Computed values

Crystal  System  Functional  Remark  Result
monolayer of MoS2, then modified (S replaced by 2 O: 5.7 per nm²)  recoil ejection of SO2 from the surface, outward normal recoil of the entire SO2 group, E = 1.678 eV (2 S-O bonds to the substrate, S depth 0.71 Å from the topmost atom), 1.40 nm² lateral cell, 0 K, 1 trajectory, ejected fragment = kicked atoms + ligands carried along − any that split off  r2SCAN molecular dynamics  may be off, as the trajectory didn't conserve energy well  height gained by the departing fragment at t = 596.02 fs 3.51 Å
initially bare amorphous HfO2, then modified (O replaced by 2 F: 7.5 per nm²)  recoil ejection of HfF from the surface, kick along the outward normal to the group HfF as a whole, which has 6 Hf-F bonds to the surface and whose Hf lies 1.82 Å below the highest atom, 1.19 nm² cell at 0 K, one trajectory after a recoil of 8.571 eV, the departing fragment being the kicked atoms with any ligands that hung on them, less any that have broken away  r2SCAN molecular dynamics  may be off, as the trajectory didn't conserve energy well; a learned potential made the glass  height gained by the departing fragment at t = 344.33 fs 3.50 Å; height gained by the departing fragment at t = 425.33 fs 4.01 Å
Si(100)-(2×1), with one H on each dimer atom, then modified (H replaced by Br: 1.7 per nm²)  recoil ejection of SiBr from the surface, kick along the outward normal to the group SiBr as a whole, which has 3 Si-Si bonds to the surface and whose Si lies 2.08 Å below the highest atom, 1.18 nm² cell at 0 K, one trajectory after a recoil of 19.06 eV, the departing fragment being the kicked atoms with any ligands that hung on them, less any that have broken away  r2SCAN molecular dynamics  -  height gained by the departing fragment at t = 9.02 fs 0.52 Å; height gained by the departing fragment at t = 18.4 fs 1.04 Å; height gained by the departing fragment at t = 28.02 fs 1.53 Å; height gained by the departing fragment at t = 37.97 fs 2.02 Å; height gained by the departing fragment at t = 50.03 fs 2.57 Å; height gained by the departing fragment at t = 60.82 fs 3.04 Å